Calculated properties

r2SCAN run on VSi2 [P6222], Br trapped at a vacancy of V, Br next to 4 V and 8 Si, one Si atom moved from its own site to a site of V finished: net Bader charge of bromine = -0.69 e, Br Bader volume = 17.1 Å3